Calculated properties

According to r²SCAN, wurtzite Al₀.₆₇Sc₀.₃₃N alloyed with La at 16.7% of the cation sites ((0001) film, +1% biaxial strain, one Al₂₄Sc₁₆La₈N₄₈ SQS) (remark: the same calculation in r2SCAN+rVV10 missed its lab check) has an ε∞,⊥ of 5.79 and an ion-clamped dielectric constant parallel to c of 5.93.
At the LDA level, wurtzite AlN alloyed with In at 16.7% of the cation sites ((0001) film, -2% biaxial strain, one Al₄₀In₈N₄₈ SQS) (remark: the same calculation in r2SCAN+rVV10 missed its lab check) shows an ε∞,⊥ of 4.81 and an ion-clamped dielectric constant parallel to c of 5.11.
According to LDA, wurtzite AlN with B on 25% of the cation sites, with the dopants filling whole columns along c (stress-free, Al36B12N48 cell) (remark: the same calculation in r2SCAN+rVV10 missed its lab check) has an ε∞,⊥ of 4.65 and an ion-clamped dielectric constant parallel to c of 4.83.
According to GGA-PBEsol, wurtzite Al0.67Sc0.33N with Y on 16.7% of the cation sites ((0001) film at -2% biaxial strain, one quasi-random Al24Sc16Y8N48 cell) (remark: the same calculation in r2SCAN+rVV10 missed its lab check) has an ε∞,⊥ of 5.88 and an ion-clamped dielectric constant parallel to c of 6.10.
At the HSE06 level, wurtzite-phase ZnO in which sulfur occupies 4.17% of the anion positions (relaxed lattice, Zn₄₈O₄₆S₂ simulation cell) (remark: the same calculation in r2SCAN+rVV10 missed its lab check) shows an ε∞,⊥ of 3.82 and an ion-clamped dielectric constant parallel to c of 3.91.
According to HSE06, wurtzite AlN alloyed with Dy at 25% of the cation sites (stress-free, Al₃₆Dy₁₂N₄₈ SQS supercell, one configuration) (remark: the same calculation in r2SCAN+rVV10 missed its lab check) has an ε∞,⊥ of 4.82 and an ion-clamped dielectric constant parallel to c of 4.93.
At the LDA level, wurtzite Al₀.₆₇Sc₀.₃₃N co-doped with Hf on 2.08% of cation sites and C on 2.08% of anion sites (stress-free, Al₃₁Sc₁₆HfCN₄₇ SQS supercell, one configuration) (remark: the same calculation in r2SCAN+rVV10 missed its lab check) shows an ε∞,⊥ of 5.53 and an ion-clamped dielectric constant parallel to c of 5.88.
According to GGA-PBEsol, wurtzite AlN with Lu on 33.3% of the cation sites ((0001) film at +3% biaxial strain, one quasi-random Al32Lu16N48 cell) (remark: the same calculation in r2SCAN+rVV10 missed its lab check) has an ε∞,⊥ of 5.53 and an ion-clamped dielectric constant parallel to c of 5.84.
At the r²SCAN level, wurtzite AlN with Ca on 4.17% of the cation sites and Ge on 4.17% of the cation sites (stress-free, one quasi-random Al44Ca2Ge2N48 cell) (remark: the same calculation in r2SCAN+rVV10 missed its lab check) shows an ε∞,⊥ of 4.30 and an ion-clamped dielectric constant parallel to c of 4.47.
According to LDA, wurtzite Ga₀.₇₅Sc₀.₂₅N alloyed with Al at 33.3% of the cation sites (stress-free, Ga₂₀Al₁₆Sc₁₂N₄₈ SQS supercell, one configuration) (remark: the same calculation in r2SCAN+rVV10 missed its lab check) has an ε∞,⊥ of 5.63 and an ion-clamped dielectric constant parallel to c of 5.84.
At the r2SCAN+rVV10 level, wurtzite GaN with Li on 4.17% of the cation sites and P on 4.17% of the cation sites (stress-free, one quasi-random Ga44Li2P2N48 cell) (remark: this method missed its lab check) shows an ε∞,⊥ of 5.34 and an ion-clamped dielectric constant parallel to c of 5.49.
According to r²SCAN, Mg-Zr co-doped wurtzite AlN with 16.7% Mg and 16.7% Zr on the cation sites ((0001) film, +2% biaxial strain, one Al₃₂Mg₈Zr₈N₄₈ SQS) (remark: the same calculation in r2SCAN+rVV10 missed its lab check) has an ε∞,⊥ of 4.94 and an ion-clamped dielectric constant parallel to c of 5.17.
At the GGA-PBEsol level, cation-deficient wurtzite Al₀.₇₅Sc₀.₂₅N with 2.08% of cation sites vacant to compensate Si on 6.25% of cation sites ((0001) film, +3% biaxial strain, one Al₃₂Sc₁₂Si₃N₄₈ SQS) (remark: the same calculation in r2SCAN+rVV10 missed its lab check) shows an ε∞,⊥ of 5.30 and an ion-clamped dielectric constant parallel to c of 5.63.
At the r²SCAN level, Mg-Si co-doped wurtzite AlN with 16.7% Mg and 16.7% Si on the cation sites ((0001) film, -1% biaxial strain, one Al₃₂Mg₈Si₈N₄₈ SQS) (remark: the same calculation in r2SCAN+rVV10 missed its lab check) shows an ε∞,⊥ of 4.20 and an ion-clamped dielectric constant parallel to c of 4.41.
At the HSE06 level, Ca-Sn co-doped wurtzite AlN with 8.33% Ca and 8.33% Sn on the cation sites (stress-free, Al₄₀Ca₄Sn₄N₄₈ SQS supercell, one configuration) (remark: the same calculation in r2SCAN+rVV10 missed its lab check) shows an ε∞,⊥ of 4.42 and an ion-clamped dielectric constant parallel to c of 4.60.
According to r²SCAN, wurtzite ZnO with Mg on 16.7% of the cation sites ((0001) film at 0% biaxial strain, one quasi-random Zn40Mg8O48 cell) (remark: the same calculation in r2SCAN+rVV10 missed its lab check) has an ε∞,⊥ of 3.93 and an ion-clamped dielectric constant parallel to c of 4.00.